First-principles data

Within DFT-PBE, a (100) slab of tetragonal HZO (HfZrO₄) (I4̄m2) (6.0 Å slab) is found to have a surface energy σ of 0.93 J/m².
A neutral sulfur-site vacancy (site 4 of 5) in trigonal Mo₄S₅Se₃ (P3m1) (36-atom host supercell) was studied in PBE+D3(BJ), where its average displacement of first-nearest-neighbor atoms away from the defect site equals 0.001 Å and its maximum host-atom displacement equals 0.076 Å.
A (0001) slab of trigonal lanthana (La₂O₃) (P3̄m1) (5.9 Å slab) was studied in DFT-r2SCAN, where its ionization potential (IP) equals 5.80 eV.
Within DFT-PBE, the (10-10) surface of Sr2MgH6 (P-3m1) (14.1 Å film) is found to have an electron affinity of 1.15 eV.
Platinum incorporated on the cobalt sublattice (site 3 of 3) in orthorhombic Co₃NiB₂ (Cmmm) (doped with 16.7% platinum) was studied in rVV10, where its mean density of states in a window of roughly ±0.4 eV centred on EF equals 0.979 states/eV per atom, its spin polarization near the Fermi level equals -35.86 %, its total spin moment per cell equals 4.112 Bohr magnetons and its maximum spin magnetic moment on a single atom equals 0.931 Bohr magnetons.
Gallium incorporated on the iridium sublattice in rutile-type iridium oxide (1 in every 8 substituted) was studied in DFT-PBE (remark: doubtful: it includes the strain energy of another functional's geometry), where its substitution energy equals -2.29 eV.
Within DFT-PBE, a (112̄0) slab of trigonal B₂NP (P3m1) (5.8 Å slab) is found to have an electron affinity of 4.41 eV.
HfZr5CN5 (Cm) was studied in DFT-PBEsol, where its computed E_gap equals 0.00 eV.